[MS2] CuZr (Cmcm, orthorhombic): density of states within about 0.2 eV of the Fermi energy = 0.956 states/eV per atom, ⟨vF⟩ = 2.433 10⁵ m/s
[PBEsol] ZrW2HfSi4 (Pm): density of states within about 0.2 eV of the Fermi energy = 0.622 states/eV per atom
[PBEsol] Mg2GeZnS4 (P4mm, tetragonal): density of states within about 0.2 eV of the Fermi energy = 0.051 states/eV per atom
[LDA] LaFe2Ge2 (I4/mmm): density of states within about 0.2 eV of the Fermi energy = 0.776 states/eV per atom